Simulation summary

F occupying the oxygen site in a-InGaZnO4 cooled from the melt at 270 K/ps, at an O site with original Zn–O bonds of 1.87 and 1.98 Å and In–O bonds of 2.08 and 2.22 Å | hybrid DFT (HSE06) (remark: a learned potential made the glass; not checked against measurements; one site in one model) | ΔE for filling V_O with ½F2 (q = 0 → +1, EF = E_CBM, negative if favorable): -4.20 eV | ΔE for filling V_O with ½F2 (q = +2 → +1, EF = E_CBM, negative if favorable): -4.90 eV